Calculated properties

Crystal, Space group, Case, observed, Method, Result
MnP-type platinum silicide, -, "(1 0 0) surface, 5.6 Å thick film", PtSi (Pnma): work function 4.97 eV, LDA, work function 5.31 eV
rhombohedral intermetallic Co4Ag3Pd, R-3m, -, -, PBE, density of states within about 0.4 eV of the Fermi level 1.144 states/eV per atom; spin polarisation near the Fermi level -74.55 %; largest spin moment on one atom 1.847 μB
monoclinic Li5PCl2, P2/m, "Mg_Li (site 4 of 5), 1/20 substitution", -, PBE, lattice constant a 7.180 Å; lattice constant b 4.228 Å; lattice constant c 9.983 Å; mean distance from the doped site to its 5 nearest neighbours 2.739 Å; change in volume per atom 2.609 %
orthorhombic tantalum niobium nitride (TaNbN2), Imm2, -, -, PET-OMat-S (machine-learned potential), formation energy -1.18 eV per atom